Formula  Symmetry  System  Functional  Result
ZnAlN  No. 9  -  r²SCAN  formation energy -1.01 eV per atom
MnCo3  No. 71  (112) slab  r²SCAN  work function 4.44 eV